Computed values

| Crystal | Functional | Volume per atom [Å^3/atom] |
|---|---|---|
| chalcopyrite ZnSiP2 | r²SCAN | 19 |